Computed values

In the lab, the (110) surface of InP (F-43m) shows a surface energy of 0.86 J/m² ((110) face, fracture surface energy).
Q: What does DFT (PBE) give for cubic indium monophosphide(110) surface (F-43m, no. 216) (8.4 Å thick film)?
A: The specific surface energy is 0.57 J m⁻².

Task: estimate the GW (G₀W₀@PBEsol) result for ZnCdGeSiO6 (R3, no. 146).
Answer: calculated band-gap energy 4.28 eV

Q: What does DFT (PBE) give for Ag substituting for Mg in Mg2Al5 (I4/mmm, no. 139) (1-in-10 replacement)?
A: The density of electronic states g(E) within roughly 0.4 eV on either side of the Fermi level is 0.356 states/eV per atom.

Task: estimate the vdW-DF-C09 result for PbSn (Cm, no. 8).
Answer: density of electronic states g(E) within roughly 0.4 eV on either side of the Fermi level 0.213 states/eV per atom